crystal & symmetry & case & functional & energy relative to the unstrained cell [meV/atom] & uniaxial stress, positive in tension [GPa] \\
\hline
W$_{5}$GeSi$_{9}$ & Fmm2 & -0.8% uniaxial strain along [010] & GGA-PBE & 1.277 & -3.616 \\